DFT results

According to PBE, orthorhombic PRu₂ (space group No. 62) has a D(E) averaged from about 0.4 eV below to about 0.4 eV above E_F of 0.897 states/eV per atom.
According to revPBE, a (110) film of BP (about 8 Å thick) has a valence band maximum below the vacuum level of 5.64 eV.